Task: estimate the rev-vdW-DF2 result for oxygen atom adsorbed on the clean (110) facet of RuAl (adsorbate surface density 1.00 × 10¹⁸ m⁻²) (remark: the same calculation in r2SCAN+rVV10 missed its lab check).
Answer: binding energy to the surface (negative if bound) -6.28 eV and adsorption energy relative to ½ O<sub>2</sub> -3.20 eV